DFT results

An In atom (neighbours O at 2.04, 2.15, 2.22 and 2.35 Å; H at 1.72 Å; nearest metal Ga at 3.29 Å; 1.72 Å from the defect) at interstitial H (charge -1; as H on metal; nearest metals In at 1.7 Å, Zn at 2.7 Å, In at 2.7 Å, Zn at 3.9 Å and Ga at 3.9 Å) in underdense amorphous InGaZnO4 of density 5.53 g/cm³ was studied in HSE06 on r2SCAN geometries (remark: such values missed their lab check, which had only other elements; a learned potential made the glass; usually not the lowest form at this charge; includes a lasting rearrangement of the glass), where its ¹¹⁵In nuclear quadrupole coupling constant (C_Q) equals -508 MHz and its electric field gradient asymmetry parameter equals 0.09.